Formula  Space group  System  Theory  Result
SnIr2U2  P4/mbm  193Ir Mössbauer spectrum  r²SCAN  Mössbauer quadrupole splitting of iridium 4.99 mm/s; electric field gradient V_zz at Ir 30.5 ×10²¹ V/m²; electric field gradient asymmetry η at the iridium nucleus 0.61
Ce2AuSi3  P-6m2  197Au Mössbauer spectrum  r²SCAN  Mössbauer quadrupole splitting of gold 3.42 mm/s; electric field gradient V_zz at Au 32.2 ×10²¹ V/m²; electric field gradient asymmetry η at the gold nucleus 0.00
IrRhTi  P63/mmc  193Ir Mössbauer spectrum  r²SCAN  Mössbauer quadrupole splitting of iridium -0.88 mm/s; electric field gradient V_zz at Ir -5.68 ×10²¹ V/m²; electric field gradient asymmetry η at the iridium nucleus 0.00
Al4PdIr  C2/m  193Ir Mössbauer spectrum  r²SCAN  Mössbauer quadrupole splitting of iridium -1.78 mm/s; electric field gradient V_zz at Ir -10.7 ×10²¹ V/m²; electric field gradient asymmetry η at the iridium nucleus 0.72